First-principles data

L12 CrNi3
functional: DFT (PBEsol)
lowest optical phonon at the zone centre (negative if imaginary): 219.2 cm⁻¹

Nb3Co (space group Fm-3m, No. 225)
functional: HSE06 hybrid DFT
calculated band gap: 0.0 eV

BaMgB2O5 (space group C2), -1% biaxial strain in the (100) plane
functional: HSE06 hybrid DFT
lattice constant a: 6.414 Å
lattice constant b: 9.131 Å
lattice constant c: 4.068 Å
density: 3.700 g/cm³
mean distance to the nearest neighbour: 1.576 Å
shortest distance from Ba to its first shell of neighbours: 2.707 Å

MgIn3 (space group Pm-3m, No. 221)
functional: DFT (PBEsol)
remark: without LO-TO splitting
highest zone-center phonon: 165 cm⁻¹

Ca2MgPAs (space group Cmc21)
functional: mTASK
hole mass (harmonic mean over directions): 1.087 m_e

indium sulphide (In2S3) (space group C2/m, No. 12), (001) biaxial strain, ε = +3%
functional: r2SCAN meta-GGA
lattice constant a: 6.769 Å
lattice constant b: 11.73 Å
lattice constant c: 6.537 Å
density: 4.462 g/cm³
mean distance to the nearest neighbour: 2.586 Å
shortest distance from S to its first shell of neighbours: 2.578 Å
experiment: unstrained In2S3 (I41/amd): density = 4.63 g/cm³

Li2InCl3 (space group P-4m2, No. 115), under 4 GPa pressure
functional: r2SCAN meta-GGA
calculated band gap: 3.5 eV

K2GaH5 (space group P4/mmm, No. 123)
functional: AFQMC
cohesive energy: 2.209 eV/atom

Hf4AgGaN2 (space group P-6m2)
functional: PET-MAD-S 1.6 (machine-learned potential)
shear modulus (Hill average): 68.08 GPa
Young's modulus (Hill average): 176.8 GPa
elastic constant C11: 263.2 GPa
elastic constant C12: 80.64 GPa
elastic constant C13: 99.20 GPa
elastic constant C33: 233.7 GPa

Sn2SSe (space group I41/amd), at 2 GPa
functional: WC
volume: 25 Å³ per atom

Nb2GaAl3 (space group R-3m), at 3 GPa
functional: r2SCAN+SOC
density of states within about 0.2 eV of the Fermi level: 0.530 states/eV per atom

CdZrZn2 (space group P4/mmm, No. 123), at the lattice parameters of MgZrZn2
functional: SOGGA
lowest optical phonon at the zone centre (negative if imaginary): 101.3 cm⁻¹